1. an O vacancy with added NH near the interface of Al2O3 on Al0.25Ga0.75N(0001), 0.8 Å into the amorphous Al2O3 from interface 1, the Ga face, (0001), of Al0.25Ga0.75N against Al2O3: r²SCAN (remark: one site in one model; this method missed its lab check) N-H bond length, charge state 0 1.017 angstrom, harmonic ν(N-H) at charge state 0 3476 cm⁻¹, anharmonic N–H stretching frequency, charge state 0 3333 cm⁻¹, N-D stretch frequency in the harmonic approximation, charge state 0 2540 cm⁻¹, N-D local vibrational mode (LVM) frequency with anharmonic correction, charge state 0 2463 cm⁻¹